Q: What does PBEsol give for SnAl2Ti5 [I4/mmm, #139]?
A: The average volume per atom is 16.6 Å³ per atom.

Task: estimate the r2SCAN result for SnNi [P63/mmc, #194].
Answer: bulk modulus K 126 GPa

Task: estimate the r2SCAN result for the Ir3Ni2Sr (11-21) surface [P6/mmm, #191] (without spin polarization).
Answer: vacuum work function 4.18 eV

Q: What does r2SCAN give for a neutral Se vacancy in CuAsSe [Pnma]?
A: The change in total cell magnetization due to one vacancy is 0.00 Bohr magnetons.

Task: estimate the r2SCAN result for the chalcopyrite GaAgTe2 (110) surface.
Answer: ionisation energy 5.39 eV

Task: estimate the r2SCAN+rVV10 result for BaIrGa3 [Imma].
Answer: shear modulus G 43 GPa and modulus of elasticity in tension 111 GPa

Q: What does r2SCAN give for PbGe7O16 [Immm, #71]?
A: The E_f is -1.65 eV atom⁻¹.

Q: What does r2SCAN give for the Ir2Co5 (31-1) surface [C2/m, #12]?
A: The hydrogen adsorption energy calculated with the r²SCAN functional is -0.654 eV.

Q: What does HSE06 give for SnZn2S4 [I-42m, #121]?
A: The calculated band-gap energy is 2.82 eV.

Q: What does r2SCAN+rVV10 give for Pb2CdTeO6 [C2/c]?
A: The calculated density is 8.95 g/cm^3, the energy above the lowest-energy combination of other phases is -6 meV/atom and the energy of cohesion is 4.05 eV atom⁻¹.
In experiments on Pb2CdTeO6 (monoclinic), the density is 8.932 g/cm³ (calculated from X-ray cell).

Task: estimate the PBEsol with ACBN0's U's result for double perovskite MoCaBa2O6.
Answer: average p-shell U value of the most electronegative anion from the ACBN0 functional 7.4 eV

Task: estimate the r2SCAN result for the Sn2Nb3Ti3 (10-11) surface [R32, #155] (remark: on (10−11), O next to Ti, H to Nb and Ti).
Answer: r2SCAN energy of H2O fragments coadsorbed on neighboring sites -2.81 eV

Q: What does r2SCAN give for ZrSc3O [P4/mmm, #123]?
A: The calculated band-gap energy is 0.00 eV.

Q: What does r2SCAN+rVV10 give for the AlTa3 (221) surface [Cmcm, #63]?
A: The vacuum work function is 4.73 eV.

Q: What does r2SCAN+rVV10 give for SnGa4O8 [C2/m, #12]?
A: The shear modulus G is 73 GPa and the modulus of elasticity in tension is 191 GPa.

Task: estimate the r2SCAN result for the (110) surface of Li2B [Cmcm].
Answer: vacuum work function 2.62 eV

Task: estimate the r2SCAN+rVV10 result for Dy4HgSe2 [R-3m].
Answer: calculated density 9.16 g/cm^3, energy above the lowest-energy combination of other phases 90 meV/atom and DOS at E_F 0.43 per eV per atom

Task: estimate the r2SCAN result for InPd3Tm2 [P-3m1, #164].
Answer: shear modulus G 31 GPa and modulus of elasticity in tension 86 GPa

Task: estimate the HSE06, on the structure from r2SCAN, of the electrons alone, at long wavelengths result for Mo3Gd2O12 [P-421m, #113].
Answer: n_max − n_min 0.046 and RI 1.770
When Mo3Gd2O12 (orthorhombic, Pba2) is measured, the refractive index is 1.8142 (single crystal, at 1064.2 nm, least principal value).

Task: estimate the r2SCAN+rVV10 result for the (211) surface of Al4SnSb2Te [I-42m].
Answer: surface energy per unit area 0.78 J m-2

Task: estimate the RPBE result for La3SiN [Pnma, #62] (compare: mixture).
Answer: V_0 (RPBE) 25.85 Å³ per atom, energy of formation E_f at the RPBE level -0.765 eV atom⁻¹ and largest magnetic moment on any atom in GGA-RPBE 0.00 Bohr magnetons

Task: estimate the r2SCAN result for Cu2C3Se3 [P-1].
Answer: average volume per atom 16.7 Å³ per atom

Task: estimate the r2SCAN+rVV10 result for Cd7HgTe8 [F-43m, #216].
Answer: average volume per atom 34.6 Å³ per atom

Task: estimate the HSE06 result for SnHgRb2Te4 [I-42m, #121].
Answer: calculated smallest direct gap 1.58 eV and calculated energy gap including spin-orbit interaction 0.99 eV